DFT results

Compound  Space group  Case  Functional  Remark  Defect formation energy [eV]
Sc4GeCBi  P2_1/m  neutral missing carbon atom, pure-element reservoirs, 28-atom supercell  DFT (r2SCAN)  -  2.35
A15 Mo3Ge  Pm-3n  neutral missing germanium atom, 32-atom host supercell, Ge-rich regime  SCAN  doubtful: it includes the strain energy of another functional's geometry  2.99
ZnAg2Y3Mg3  P31m  neutral magnesium on the silver site, pure-element reservoirs, 27-atom supercell  PET-OMAD-S (machine-learned potential)  -  0.89
Sc2Ru4GaAl  P4/mmm  neutral Ga-on-Al antisite, 32-atom cell, from the pure elements  DFT-PBEsol  -  0.46
Ba2Rh3PdSb4  P-4m2  neutral Sb-on-Rh antisite (5-fold site), 30-atom cell, from the pure elements  PET-MAD-S 1.6 (machine-learned potential)  -  1.47
WV2B6  P6/mmm  neutral missing vanadium atom, pure-element reservoirs, 27-atom supercell  OFR2  doubtful: it includes the strain energy of another functional's geometry  1.09
GaIn7P3As5  P1  neutral arsenic on the indium site (site 6 of 7), pure-element reservoirs, 32-atom supercell  rev-vdW-DF2  doubtful: it includes the strain energy of another functional's geometry  1.60
Ba5As2  P-1  neutral missing arsenic atom, 28-atom host supercell, As-rich regime  DFT-PBEsol  -  3.10
W3VS7Se  P3m1  neutral W vacancy (site 3 of 3), 36-atom cell, from the pure elements  DFT (r2SCAN)  doubtful: it includes the strain energy of another functional's geometry  5.53
In6TeS2Se3  Cm  neutral In vacancy (site 2 of 6), 36-atom cell, from the pure elements  r2SCAN+D3(BJ)  -  2.75
In2Sc6N  Fm-3m  neutral missing nitrogen atom, pure-element reservoirs, 36-atom supercell  hybrid DFT (HSE06)  doubtful: it includes the strain energy of another functional's geometry  4.61
Al8CuPt2Ru  P422  neutral ruthenium on the platinum site (next to 8 Al and 2 Cu), pure-element reservoirs, 24-atom supercell  hybrid DFT (HSE06)  doubtful: it includes the strain energy of another functional's geometry  0.70
Y2CS  R-3m  neutral Cu interstitial, 28-atom cell, from the pure elements  vdW-DF3-opt2  doubtful: it includes the strain energy of another functional's geometry  2.03
AuPd2La5  I4/mcm  neutral missing lanthanum atom (12-fold site), pure-element reservoirs, 32-atom supercell  PET-MAD-S 1.6 (machine-learned potential)  doubtful: it relaxed to a cell whose proportions differ from the given one's by over 8%  1.07
SnGe6Si9  Pm  neutral Li interstitial, 32-atom cell, from the pure elements  rev-vdW-DF2  doubtful: it includes the strain energy of another functional's geometry  0.16
Ga8P5Sb3  R3  neutral phosphorus on the gallium site (next to 2 P and 2 Sb), pure-element reservoirs, 32-atom supercell  hybrid DFT (HSE06)  doubtful: it includes the strain energy of another functional's geometry  1.93
Ni3Mg5O8  R-3m  neutral missing magnesium atom (site 2 of 3), pure-element reservoirs, 32-atom supercell  LAK  doubtful: it includes the strain energy of another functional's geometry  7.33
CoCaAsO4F  C2/c  neutral missing calcium atom, pure-element reservoirs, 32-atom supercell  DFT (r2SCAN)  -  7.85
BiSb5Te9  P3m1  neutral missing tellurium atom (site 1 of 9), pure-element reservoirs, 45-atom supercell  SCAN  doubtful: it includes the strain energy of another functional's geometry  1.42
Ga7AlP8  Pm  neutral Ga vacancy (site 1 of 5), 32-atom cell, from the pure elements  r2SCAN+rVV10  doubtful: it includes the strain energy of another functional's geometry  4.84
SnGe4Si  Pm  neutral silicon on the germanium site (site 2 of 8), pure-element reservoirs, 24-atom supercell  DFT-PBEsol  -  0.04
Sn2CuAu8  Immm  neutral missing gold atom (10-fold site), pure-element reservoirs, 33-atom supercell  DFT (r2SCAN)  -  0.63
Mo4SSe2Te5  P3m1  neutral missing selenium atom (site 2 of 2), pure-element reservoirs, 36-atom supercell  r2SCAN+rVV10  -  3.58
Cd6SSe4Te  Cm  neutral missing cadmium atom (site 5 of 6), pure-element reservoirs, 36-atom supercell  r2SCAN+SOC  doubtful: it includes the strain energy of another functional's geometry  3.49
PtTaSe2Te2  P-3m1  neutral missing selenium atom, pure-element reservoirs, 24-atom supercell  hybrid DFT (HSE06)  doubtful: it includes the strain energy of another functional's geometry  2.03
Sn3O4  Pbam  neutral O vacancy (site 2 of 2), 42-atom cell, Sn-rich  rev-vdW-DF2  doubtful: it includes the strain energy of another functional's geometry  1.33
MgCd2ZnO4  P2/m  neutral Cd-on-Zn antisite, 32-atom cell, from the pure elements  r2SCAN+D3(BJ)  -  0.80
Ge2Si  P-3m1  neutral interstitial lithium, 24-atom host supercell, Ge-rich regime  MACE-MPA-0 (machine-learned potential)  -  -0.05
Sn2AgAu7Sb2  C2/m  neutral missing gold atom (12-fold site), pure-element reservoirs, 24-atom supercell  DFT-PBEsol  -  0.88
Zn7Pd  Fm-3m  neutral missing zinc atom (next to 2 Pd and 10 Zn), 32-atom host supercell, Pd-rich regime  DFT (r2SCAN)  doubtful  0.11
TlLi2I3  P-4m2  neutral missing thallium atom, pure-element reservoirs, 48-atom supercell  DFT-PBEsol  -  1.91
P  Amm2  neutral interstitial copper, pure-element reservoirs, 24-atom supercell  rVV10  -  0.23